Calculated properties

1. CrB-type tantalum monoboride(010), outermost layer Ta, subsurface B: r²SCAN tensile surface stress τ averaged over in-plane directions 6.6 N/m
2. TaTe4I [P-1], self-trapped hole: r²SCAN+rVV10 (remark: no self-trapped carrier was found) energy gain upon self-trapping 0.00 eV
3. ZrO2 [P42/nmc], V on Zr's site: r²SCAN with HSE06 band edges (remark: further charges may be stable) (+/0) charge transition level above the VBM 2.86 eV, (+/0) charge transition level below the CBM 2.85 eV, (0/-) charge transition level above the VBM 3.08 eV, (0/-) charge transition level below the CBM 2.63 eV, (-/2-) charge transition level above the VBM 5.01 eV, (-/2-) charge transition level below the CBM 0.70 eV
4. CaNi4Sn2 [I4/mcm], (310) surface, ending in 2 Ni over Sn: r²SCAN work function φ 4.13 eV
5. tetragonal strontium titanate, Ru interstitial migration, +4 charge state, unpaired electrons: 2: r²SCAN (remark: The search reached its limit of time before it had tried every likely hop, so a lower path is likelier than usual; The test that the top is a first-order saddle didn't settle) migration barrier for 3D diffusion 0.53 eV
6. Zr(PO<sub>4</sub>)F [C2/c], point defect F<sub>O</sub>, site (0.16, 0.01, 0.41), multiplicity 8, Wyckoff letter f: r²SCAN with HSE06 band edges (+/-) charge transition level above the VBM 4.48 eV, (+/-) charge transition level below the CBM 1.65 eV
7. guanajuatite (bismuth selenide), point defect Sn<sub>Bi</sub>, Wyckoff site 4c, atomic coordinates 0.01, 0.25, 0.17: r²SCAN+rVV10 with HSE06 band edges (remark: further charges may be stable) zero-phonon line for electron capture in charge state 0 0.92 eV, lattice reorganization energy λ (e⁻ capture, initial q = 0) 0.24 eV, ⟨ħω⟩ (e⁻ capture, initial q = 0) 17 meV, Huang–Rhys factor (lower bound) for electron capture in the 0 charge state 14.3, classical nonradiative multiphonon (NMP) barrier for electron capture in charge state 0 0.49 eV, emission peak energy for radiative electron capture in charge state 0 0.68 eV
8. indium phosphide, C<sub>P</sub>-Se<sub>P</sub> complex: r²SCAN E<sub>b</sub> (C<sub>P</sub><sup>-</sup> + Se<sub>P</sub><sup>+</sup> → (C<sub>P</sub>–Se<sub>P</sub>)<sup>0</sup>, positive = bound) 0.32 eV